{"compound": "the reaction CCHCCH2O* → CCHCCHO* + H* on Ru(10-11)", "method": "optB88-vdW//rev-vdW-DF2", "remark": "not checked against measurements", "energy of reaction with all species adsorbed separately [eV]": -0.31}